First-principles data

InGaZnO$_{4}$ quenched into the amorphous state at 3 K ps⁻¹, Zn atom (bonded to 4 O at 1.94 to 2.05 Å), defect-free, quenched sample 8 / LAK on r2SCAN geometries (remark: such values missed their lab check; a learned potential made the glass) / ⁶⁷Zn quadrupole coupling C_Q (eQV_zz/h): 19.2 MHz